DFT results

When IrSbS [Pca2_1] is calculated with r²SCAN + spin-orbit coupling (remark: The undoped crystal's own electrons and holes change the coefficient by 10 μV/K or more up to 10¹⁸ per cm³ at 900 K, and the second set's often at heavier doping and lower temperature too. Those values hang on the gap, and on giving electrons and holes the same relaxation time. r2SCAN usually makes a gap too narrow. HSE06 gives these bands a gap of 1.79 eV), the ni at 900 K is 8.3e+16 cm⁻³.

When RbZn4P3 [P4/mmm] is calculated with HSE06 + spin-orbit coupling, the ni at 600 K is 7e+15 cm⁻³ and the ni at 900 K is 2.8e+17 cm⁻³.

When LuAgSi [P-62m] is calculated with r²SCAN + spin-orbit coupling (remark: The undoped crystal's own electrons and holes change the coefficient by 10 μV/K or more up to 10²¹ per cm³ at 300 K, up to 10²¹ at 600 K and up to 10²¹ at 900 K, and the second set's often at heavier doping and lower temperature too. Those values, of which some even have their sign reversed, hang on the overlap, and on giving electrons and holes the same relaxation time. r2SCAN can close a real gap. HSE06 gives these bands no gap), the ni at 300 K is 3.4e+20 cm⁻³, the ni at 600 K is 4e+20 cm⁻³ and the ni at 900 K is 4.9e+20 cm⁻³.

We ran r²SCAN + spin-orbit coupling on stannite Cu2ZnSiS4 [I-42m] and found that its ni at 900 K is 2.7e+15 cm⁻³.

We ran r²SCAN + spin-orbit coupling on AgZn2InS4 [I-42m] and found that its ni at 900 K is 4.6e+15 cm⁻³.

We ran r²SCAN + spin-orbit coupling on Ba3Cd2Sb4 [C2/m] (remark: The undoped crystal's own electrons and holes change the coefficient by 10 μV/K or more up to 10²⁰ per cm³ at 300 K, up to 10²⁰ at 600 K and up to 10²¹ at 900 K, and the second set's often at heavier doping and lower temperature too. Those values, of which some even have their sign reversed, hang on the overlap, and on giving electrons and holes the same relaxation time. r2SCAN can close a real gap. HSE06 gives these bands no gap) and found that its ni at 300 K is 7.3e+19 cm⁻³, its ni at 600 K is 1.2e+20 cm⁻³ and its ni at 900 K is 1.8e+20 cm⁻³.

When AgAlTeS [I2_12_12_1] is calculated with r²SCAN + spin-orbit coupling, the ni at 900 K is 5.2e+15 cm⁻³.

When mercury cadmium sulfide (HgCdS2) [Pmn2_1] is calculated with r²SCAN + spin-orbit coupling (remark: The undoped crystal's own electrons and holes change the coefficient by 10 μV/K or more up to 10¹⁸ per cm³ at 600 K and up to 10¹⁹ at 900 K, and the second set's often at heavier doping and lower temperature too. Those values, of which some even have their sign reversed, hang on the gap, and on giving electrons and holes the same relaxation time. r2SCAN usually makes a gap too narrow. HSE06 gives these bands a gap of 1.25 eV), the ni at 600 K is 2.9e+16 cm⁻³ and the ni at 900 K is 5e+17 cm⁻³.

We ran r²SCAN + spin-orbit coupling on In3AsP2 [Cc] (remark: The undoped crystal's own electrons and holes change the coefficient by 10 μV/K or more up to 10¹⁸ per cm³ at 900 K, and the second set's often at heavier doping and lower temperature too. Those values hang on the gap, and on giving electrons and holes the same relaxation time. r2SCAN usually makes a gap too narrow. HSE06 gives these bands a gap of 1.02 eV) and found that its ni at 600 K is 8.2e+15 cm⁻³ and its ni at 900 K is 1.7e+17 cm⁻³.

When Rb2Au3Tl intermetallic [Pmma] is calculated with HSE06 + spin-orbit coupling, the ni at 300 K is 2.1e+20 cm⁻³, the ni at 600 K is 2.3e+20 cm⁻³ and the ni at 900 K is 2.7e+20 cm⁻³.

We ran HSE06 + spin-orbit coupling on zinc indium fluoride (ZnInF3) [Cmcm] and found that its ni at 600 K is 3.6e+17 cm⁻³ and its ni at 900 K is 5.1e+18 cm⁻³.

We ran r²SCAN + spin-orbit coupling on Zn2SiTe4 [I-42m] and found that its ni at 900 K is 2.7e+16 cm⁻³.

We ran HSE06 + spin-orbit coupling on scandium selenide (ScSe2) [C2/m] and found that its ni at 600 K is 1e+16 cm⁻³ and its ni at 900 K is 3.4e+17 cm⁻³.

When BaPt intermetallic [P6_3/mmc] is calculated with HSE06 + spin-orbit coupling, the ni at 300 K is 4.4e+20 cm⁻³, the ni at 600 K is 5e+20 cm⁻³ and the ni at 900 K is 6.1e+20 cm⁻³.

When hexagonal sodium phosphide is calculated with r²SCAN + spin-orbit coupling (remark: The undoped crystal's own electrons and holes change the coefficient by 10 μV/K or more up to 10¹⁸ per cm³ at 900 K, and the second set's often at heavier doping and lower temperature too. Those values hang on the gap, and on giving electrons and holes the same relaxation time. r2SCAN usually makes a gap too narrow. HSE06 gives these bands a gap of 1.08 eV), the ni at 600 K is 4.1e+15 cm⁻³ and the ni at 900 K is 1.9e+17 cm⁻³.

When EuGe2-type calcium disilicide is calculated with r²SCAN + spin-orbit coupling (remark: The undoped crystal's own electrons and holes change the coefficient by 10 μV/K or more up to 10²¹ per cm³ at 300 K, up to 10²¹ at 600 K and up to 10²¹ at 900 K, and the second set's often at heavier doping and lower temperature too. Those values, of which some even have their sign reversed, hang on the overlap, and on giving electrons and holes the same relaxation time. r2SCAN can close a real gap), the ni at 300 K is 1.2e+21 cm⁻³, the ni at 600 K is 1.2e+21 cm⁻³ and the ni at 900 K is 1.2e+21 cm⁻³.

We ran r²SCAN + spin-orbit coupling on CaMg2Bi2 intermetallic [P-3m1] (remark: The undoped crystal's own electrons and holes change the coefficient by 10 μV/K or more up to 10¹⁸ per cm³ at 600 K and up to 10¹⁹ at 900 K, and the second set's often at heavier doping and lower temperature too. Those values hang on the gap, and on giving electrons and holes the same relaxation time. r2SCAN usually makes a gap too narrow. HSE06 gives these bands a gap of 0.51 eV) and found that its ni at 300 K is 5.6e+14 cm⁻³, its ni at 600 K is 2.6e+17 cm⁻³ and its ni at 900 K is 2.8e+18 cm⁻³.

When AgCuCdGeSe4 [I-4] is calculated with HSE06 + spin-orbit coupling, the ni at 600 K is 7.7e+15 cm⁻³ and the ni at 900 K is 2e+17 cm⁻³.

When lanthanum magnesium copper phosphide (LaMgCuP2) [P3m1] is calculated with HSE06 + spin-orbit coupling, the ni at 600 K is 4e+15 cm⁻³ and the ni at 900 K is 2.4e+17 cm⁻³.

We ran HSE06 + spin-orbit coupling on palladium tin selenide (PdSnSe3) [C2/m] and found that its ni at 900 K is 1.4e+16 cm⁻³.

When Sr5As2P6 [C2/m] is calculated with HSE06 + spin-orbit coupling, the ni at 900 K is 4.7e+15 cm⁻³.

We ran r²SCAN + spin-orbit coupling on lithium strontium phosphide (Li4SrP2) [R-3m] and found that its ni at 900 K is 2.9e+16 cm⁻³.

When Cu2SiS3 [Imm2] is calculated with r²SCAN + spin-orbit coupling (remark: The undoped crystal's own electrons and holes change the coefficient by 10 μV/K or more up to 10¹⁹ per cm³ at 600 K and up to 10²⁰ at 900 K, and the second set's often at heavier doping and lower temperature too. Those values, of which some even have their sign reversed, hang on the gap, and on giving electrons and holes the same relaxation time. r2SCAN usually makes a gap too narrow. HSE06 gives these bands a gap of 1.14 eV), the ni at 300 K is 1.8e+16 cm⁻³, the ni at 600 K is 2.6e+18 cm⁻³ and the ni at 900 K is 1.8e+19 cm⁻³.

When silver palladium tin fluoride (Ag2PdSnF8) [P-1] is calculated with r²SCAN + spin-orbit coupling (remark: The undoped crystal's own electrons and holes change the coefficient by 10 μV/K or more up to 10¹⁸ per cm³ at 900 K, and the second set's often at heavier doping and lower temperature too. Those values hang on the gap, and on giving electrons and holes the same relaxation time. r2SCAN usually makes a gap too narrow. HSE06 gives these bands a gap of 2.94 eV; The holes are so heavy that they may hop rather than move in bands, which the calculation assumes), the ni at 600 K is 5.4e+15 cm⁻³ and the ni at 900 K is 5.7e+17 cm⁻³.